Calculated properties

At the DFT (r2SCAN) level, ZrTiIr4Cu2 [P4/mmm] (6 GPa) shows a volume change of -2.282 %.
According to r2SCAN+rVV10, MoSn2S2Se4 [P3m1] (3 GPa) has a volume change of -6.819 %.
According to HSE06+D3, C3I3N3 [R-3c] (4.5 GPa) has a volume change of -22.58 %.
At the DFT (r2SCAN) level, InGaNSb [P3m1] (at 12 GPa) shows a volume change of -14.67 %.
At the DFT (r2SCAN) level, In4GeS3 [I4/mmm] (at 2 GPa) shows a volume change of -2.737 %.
At the rev-vdW-DF2 level, VPt2S6 [P-3m1] (2 GPa) shows a volume change of -4.488 %.
According to DFT (r2SCAN), HfNb2WC3 [R3m] (at 1.5 GPa) has a volume change of -0.540 %.
According to DFT (r2SCAN), NiAs-type TiTe (1.5 GPa) has a volume change of -1.663 %.
According to DFT (r2SCAN), TaAg8 [I4/mmm] (at 6 GPa) has a volume change of -4.607 %.
According to DFT (r2SCAN), Ru2Co3Si10 [R-3m] (at 7.5 GPa) has a volume change of -3.511 %.
At the DFT (PBEsol) level, Cr2PdTe6 [P-31m] (2 GPa) shows a volume change of -3.632 %.
According to hybrid DFT (HSE06), PbCdF4 [P4/mmm] (20 GPa) has a volume change of -14.72 %.